Calculations on ZnMgO₂ (Pmc2₁) (ε_[100] = +1%, uniaxial) with rigid-ion Morse (force field) yield a volume per atom of 11.9 Å3/atom. With PBEsol, we obtain for PbFe₂BaO₆ (P4/mmm) ((001) biaxial strain, ε = -0.8%) a volume per atom of 11.4 Å3/atom. Calculations on Hg₃Se₂Te (P3m1) with PBEsol yield a volume per atom of 30.8 Å3/atom. With PBE+U, we obtain for Ti₂NiFeO₆ (R3) ((0001) biaxial strain, ε = +2%) a highest spin magnetic moment among all atomic sites of 3.439 Bohr magnetons. With PBEsol, we obtain for ZrHf₃O₈ (Pmm2) ((100) biaxial strain, ε = +0.8%) a strain energy of 1.120 meV per atom and an average of the two in-plane principal stresses (tension taken as positive) of 2.367 GPa. With PBEsol, we obtain for Cd₂STe (R3m) (uniaxial [1-100] strain of +3%, laterally clamped) a mean distance to the closest neighbouring atom of 2.640 angstrom, a distance from cadmium to the closest atom in its first coordination shell of 2.533 angstrom and a maximum distance from Cd to its first-shell neighbors of 2.830 angstrom. Calculations on AlGa₂InSb₄ (Pmm2) with PET-OMat-S (machine-learned potential) yield a volume per atom of 31.6 Å3/atom. Calculations on HfZrSnS6 (P3m1) with PBE yield an enthalpy of formation of -0.86 eV atom⁻¹. Calculations on ZrAg₂BaTe₄ (Cmm2) (at 1 GPa) with HSE06@PBE yield a theoretical Eg^dir of 2.322 eV. Calculations on Sc₂GeHfO₇ (Cm) ((001) biaxial strain, ε = +2%) with B3LYP yield a theoretical Eg^dir of 6.615 eV. Calculations on SnTaSe₄ (P-6m2) with PBE+D3(BJ) yield a ρ_calc of 7.484 g/cm^3, a mean distance to the closest neighbouring atom of 2.675 angstrom, a length of lattice vector a of 3.581 angstrom, a unit cell dimension c of 12.30 angstrom and a ⟨dNN⟩ (Ta site, 6-fold coordination) of 2.629 angstrom. With r2SCAN, we obtain for Zr₃Si₃N₈ (R3) ((0001) biaxial strain, ε = -1.2%) a strain energy of 3.767 meV per atom and an average of the two in-plane principal stresses (tension taken as positive) of -4.059 GPa. Calculations on SnPtS4 (P2/m) (+1% biaxial strain in the (100) plane) with GW (G0W0@PBE) yield a theoretical Eg^dir of 1.693 eV. Calculations on NaCr2S4 (P2/m) with PBE yield a net magnetization of 0.72 μB per atom. With PBE, we obtain for Ge₅Si₁₁ (Pm) ((010) biaxial strain, ε = -2%) a volume per atom of 20.7 Å3/atom. Calculations on Pb₄CdZnO₆ (Cm) with PBE yield a volume per atom of 22.1 Å3/atom.